Simulation summary

## Fm-3m PaAs(100)/P6_3/mmc Ru(10-10)
r2SCAN+rVV10 results
ideal work of separation: 4.63 J/m2
shortest distance across the interface: 2.38 Å
work function difference (PaAs minus Ru): -1.54 eV

## Pm-3m TiRu(110)/P6_3/mmc MoTe2(0001)
r2SCAN+rVV10 results
remark: this method failed a lab check: work of separation
ideal work of separation: 1.62 J/m2

## Fm-3m RaF2(111) on R-3m SnSb2Te4(0001)
r2SCAN+rVV10 results
ideal work of separation: 0.304 J/m2
shortest distance across the interface: 3.53 Å
interfacial dipole shift: 0.0617 eV

## R-3 CaPtF6(01-12)/P6_3mc InN(10-10)
r2SCAN+rVV10 results
ideal work of separation: 0.918 J/m2
shortest distance across the interface: 2.21 Å
interfacial dipole shift: 0.699 eV

## Im-3m Na(110)/P6/mmm YGa2(0001)
r2SCAN+rVV10 results
ideal work of separation: 1.45 J/m2
shortest distance across the interface: 2.89 Å
work function difference (Na minus YGa2): -1.46 eV

## Ni(111)/Mg2SiO4(100) stack
r2SCAN+rVV10 results
remark: this method failed a lab check: a work of adhesion's change between two substrates
ideal work of separation: 1.09 J/m2
adhesion work (no more than twice the surface energy of the metal): 1.09 J/m2
equilibrium wetting angle θ_eq: 124 deg

## Fm-3m TiN(100) on I41/a ZrGeO4(001)
r2SCAN+rVV10 results
remark: this method failed a lab check: work of separation
ideal work of separation: 1.29 J/m2

## P4/mmm NbIr(110)/Pmmn Cu3Al(001)
r2SCAN+rVV10 results
ideal work of separation: 3.91 J/m2
shortest distance across the interface: 2.39 Å
work function difference (NbIr minus Cu3Al): -0.00564 eV